[DFT-PBEsol] GdTlS2 (R-3m, rhombohedral), P incorporated on the S sublattice, 12.5% P-doped (remark: doubtful): net spin moment of the cell = 27.56 μB, largest spin moment on one atom = 6.919 μB
[DFT-PBEsol] ramsdellite-type titanium dioxide, Re incorporated on the Ti sublattice, site fraction 1/8: net spin moment of the cell = 3 μB, largest spin moment on one atom = 1.317 μB
[r²SCAN+D3(BJ)] NbTeBr3 (P2/c, monoclinic), neutral Nb-on-Te antisite, cell size N_atoms = 40: net spin moment of the cell = 1 μB, largest spin moment on one atom = 0.733 μB
[BEEF-vdW] chalcopyrite AgAlS2 (I-42d), Sn substituting for Ag, 1 in 8 (remark: doubtful): net spin moment of the cell = 0.334 μB, largest spin moment on one atom = 0.094 μB
[r²SCANh] powellite (calcium molybdate), Ta incorporated on the Mo sublattice, site fraction 1/8: net spin moment of the cell = 1 μB
[HSEsol] In2GaTeSe2, neutral Ga vacancy (next to 1 In, 2 Se and 1 Te) in a sheet, 36-atom cell (remark: doubtful): net spin moment of the cell = 1 μB
[DFT (LDA)] epsilon-indium(III) sulfide, Fe incorporated on the In sublattice, site fraction 1/16: net spin moment of the cell = 5 μB, largest spin moment on one atom = 3.738 μB
[DFT-PBEsol] As4S3Te3, Bi incorporated on the Te sublattice (6-fold site) in a sheet, site fraction 1/6 (remark: doubtful): net spin moment of the cell = 0.333 μB, largest spin moment on one atom = 0.069 μB
[DFT-PBEsol] copper fluorosilicate (P-1, triclinic), O incorporated on the F sublattice (site 1 of 3), 4.17% O-doped: net spin moment of the cell = 5 μB, largest spin moment on one atom = 0.801 μB
[r²SCANh] Cs2SnCl3Br (I4mm, tetragonal), In incorporated on the Sn sublattice, site fraction 1/5: net spin moment of the cell = 1 μB, largest spin moment on one atom = 0.393 μB
[SCAN+rVV10] sodium tantalate (Cmcm, orthorhombic), neutral Ta-on-Na antisite (4-fold site), cell size N_atoms = 40 (remark: doubtful: the moment doesn't fit the electron count, so bands are partly filled on this k-mesh): net spin moment of the cell = 1.778 μB, largest spin moment on one atom = 1.289 μB
[LAK] AlSCl (P21/m, monoclinic), neutral interstitial H atom, cell size N_atoms = 48: net spin moment of the cell = 1 μB, largest spin moment on one atom = 0.275 μB
[DFT-PBEsol] Cs2SnSb2 (C2/c), Si substituting for Sb, 1 in 12: net spin moment of the cell = 1 μB, largest spin moment on one atom = 0.312 μB
[DFT-PBEsol] K2MnI5 (I4mm, tetragonal), neutral K vacancy defect, cell size N_atoms = 32: net spin moment of the cell = 15 μB, largest spin moment on one atom = 3.646 μB
[r²SCAN+rVV10] γ-sodium molybdate, Nb incorporated on the Mo sublattice, site fraction 1/4: net spin moment of the cell = 1 μB, largest spin moment on one atom = 0.227 μB
[r²SCAN+D3(BJ)-ATM] Ba2YInSe5 (P21, monoclinic), As incorporated on the Se sublattice (next to 1 Y), site fraction 1/20: net spin moment of the cell = 1 μB, largest spin moment on one atom = 0.485 μB
[DFT-r2SCAN] CoIn (P6/mmm, hexagonal), Zn incorporated on the In sublattice (site 2 of 2), site fraction 1/18 (remark: doubtful): net spin moment of the cell = 28.87 μB
[MS1] delafossite YCuO2 (R-3m), Nb substituting for Cu, 14.3% Nb: net spin moment of the cell = 1.999 μB
[HLE16] SnC2N2S2 (P-1, triclinic), As incorporated on the S sublattice (site 1 of 2), site fraction 1/8: net spin moment of the cell = 0.996 μB, largest spin moment on one atom = 0.465 μB
[r²SCAN+rVV10] CaHf2Ni9 (C2/m, monoclinic), Pt incorporated on the Ni sublattice (site 2 of 3), site fraction 1/27 (remark: doubtful): net spin moment of the cell = 3.946 μB
[DFT (LDA)] CsMg4As3 (P4/mmm, tetragonal), S incorporated on the As sublattice (8-fold site), site fraction 1/12 (remark: doubtful): net spin moment of the cell = 0.003 μB, largest spin moment on one atom = 0.000 μB
[WC] α-PbO2-type tin dioxide (Pbcn, orthorhombic), Au incorporated on the Sn sublattice, 12.5% Au-doped: net spin moment of the cell = 0.995 μB, largest spin moment on one atom = 0.367 μB
[mTASK] HfZr2SnS8 (P3m1), Br substituting for S (site 1 of 8), 1 in 24 (remark: doubtful: the moment doesn't fit the electron count, so bands are partly filled on this k-mesh): net spin moment of the cell = 0.624 μB, largest spin moment on one atom = 0.076 μB
[DFT-PBEsol] KLaTi2O6 (P4/mmm, tetragonal), N incorporated on the O sublattice (site 3 of 3), site fraction 1/24: net spin moment of the cell = 1 μB, largest spin moment on one atom = 0.207 μB
[DFT-PBEsol] silver dicyanamide (Pnma, orthorhombic), Te incorporated on the Ag sublattice, site fraction 1/8 (remark: doubtful): net spin moment of the cell = 1 μB
[vdW-DF] Mg2SiO4 (P-3m1), Zn substituting for Si, 1 in 6: net spin moment of the cell = 2 μB, largest spin moment on one atom = 0.533 μB
[DFT-r2SCAN] 3R-cuprous aluminate, Ir incorporated on the Cu sublattice, site fraction 1/16: net spin moment of the cell = 2 μB
[DFT-PBEsol] AgCuHgSiSe4 (I-4, tetragonal), Bi incorporated on the Hg sublattice, site fraction 1/4 (remark: doubtful): net spin moment of the cell = 0.335 μB, largest spin moment on one atom = 0.096 μB
[DFT-r2SCAN] GaAl3P3Sb (P3m1, trigonal), neutral Ga vacancy defect, cell size N_atoms = 32 (remark: doubtful: the moment doesn't fit the electron count, so bands are partly filled on this k-mesh): net spin moment of the cell = 1.111 μB, largest spin moment on one atom = 0.368 μB
[PBEsol+D3(BJ)] strontium stannate (R-3c, rhombohedral), Ag incorporated on the Sr sublattice, 25% Ag-doped: net spin moment of the cell = 0.998 μB
[DFT (LDA)] YCuS2 (P21/c, monoclinic), neutral interstitial H atom, cell size N_atoms = 32: net spin moment of the cell = 0.976 μB, largest spin moment on one atom = 0.162 μB
[vdW-DF] C2HO2 (P21/m, monoclinic), N incorporated on the O sublattice (site 4 of 4), site fraction 1/16: net spin moment of the cell = 0.984 μB, largest spin moment on one atom = 0.330 μB